Calculated properties

compound	case	functional	remark	quadrupole coupling C_Q of ⁶⁷Zn [MHz]
a-InGaZnO₄	Zn atom (bonded to 5 O; 3.30 Å from the defect) at interstitial H (charge +1; as a hydroxyl; nearest metals Zn at 2.2 Å, In at 2.5 Å, In at 2.6 Å, Ga at 2.6 Å and In at 2.7 Å)	HSE06 on r2SCAN geometries	such values missed their lab check; a learned potential made the glass	-23.2